Computed values

compound & symmetry & case & theory & remark & average electron effective mass [m₀] & experimental value \\
\hline
MgZnO2 & P3m1 & - & r2SCAN & - & 0.28 & - \\
wurtzite SnC & P63mc & +1.5% biaxial strain in the (0001) plane, other dimensions held & PBE & - & 0.07 & - \\
GaAlO₃ & R3c, No. 161 & - & PBEsol & - & 0.33 & - \\
ScAlO₃ (scandium orthoaluminate) & R3̄, No. 148 & - & WC & - & 2.70 & - \\
ordered In₀.₅Ga₀.₅N & P3m1, No. 156 & - & PBE & - & 0.06 & - \\
In₅CuS₄Se₄ & Cmm2, No. 35 & - & r2SCAN & - & 0.15 & - \\
cubic double perovskite TaPb₂ScO₆ & - & - & rSCAN & - & 0.29 & - \\
Ca2TiSiO6 & Fm-3m & +3% biaxial strain in the (001) plane & PBEsol & - & 1.04 & - \\
ordered Ga₀.₆Al₀.₄As & Imm2, No. 44 & - & PBE+D3+SOC & - & 0.07 & - \\
GeBi₄Te₇ & P3̄m1, No. 164 & uniaxial [112̄0] strain of +1.2% & rev-vdW-DF2 & - & 0.11 & GeBi4Te7 (P-3m1): electron mass = 0.27 m_e (conductivity mass, strongly degenerate n-type, reflectivity) \\
Bi₂Ti₂O₇ (bismuth pyrotitanate) & Fd3̄m, No. 227 & - & LAK & - & 1.16 & - \\
GaAl₃Cd₂S₈ & C2, No. 5 & +4.5% (010) biaxial strain, out-of-plane dimension fixed & r2SCAN & - & 0.25 & - \\
AgCuCs₆O₂ & P6̄m2, No. 187 & - & r2SCAN & - & 0.67 & - \\
Al₃GaZn₂O₈ & Cm, No. 8 & uniaxial [001] strain of -2% & vdW-DF-C09 & - & 0.29 & - \\
NbAlCa₂S₆ & R3, No. 146 & - & PBE & doubtful & 1.03 & - \\
Al₆Sb₅As & Pm, No. 6 & +3% [100] uniaxial strain, lateral dimensions fixed & r2SCAN & - & 0.15 & - \\
Pb2CdCl6 & P3m1 & - & rev-vdW-DF2 & - & 0.58 & - \\
Rb2PtS2 & Immm & -3.6% uniaxial strain along [100] & PBE & - & 0.68 & - \\
MoW₂S₅Se & Cm, No. 8 & uniaxial [010] strain of +1% & PBE & - & 0.60 & - \\
NbAlLu₄O₁₀ & Cc, No. 9 & +4.5% (001) biaxial strain & r2SCAN+D3(BJ) & - & 0.53 & - \\
SnSi₂GeSe₈ & P2, No. 3 & - & PBEsol & - & 0.43 & - \\
TlO₄Cl & F4̄3m, No. 216 & +1.5% (110) biaxial strain & r2SCAN & doubtful & 0.81 & - \\
Sc4In3N7 & C2/m & +1% uniaxial strain along [010] & optB88-vdW & - & 0.90 & - \\
Al2SeS & P-6m2 & - & PBE+D3 & - & 0.51 & - \\
Sc₂Ge₂O₅ & P3̄m1, No. 164 & - & rVV10 & - & 0.67 & - \\
Ta₂YLaO₈ & P2, No. 3 & - & PBEsol & - & 1.68 & - \\
Pb₂ZrTiO₆ (lead zirconate titanate 50/50) & Pmm2, No. 25 & -0.5% (001) biaxial strain & PBEsol & doubtful & 1.03 & - \\
PtHfS₄ & P2/m, No. 10 & - & LDA & - & 0.43 & - \\
Hf₂CaSr₂O₇ & I4mm, No. 107 & pressurized to 4.5 GPa & PBE & - & 0.50 & - \\
Na₂TeO₃ (disodium tellurite) & Pma2, No. 28 & uniaxial [100] strain of -0.75% & PBE & - & 0.96 & - \\
Mg4CBr4 & I4/mmm & at 1.5 GPa & PBE+D3 & - & 0.14 & - \\
InAl3O6 & Cm & - & PBEsol & - & 0.32 & - \\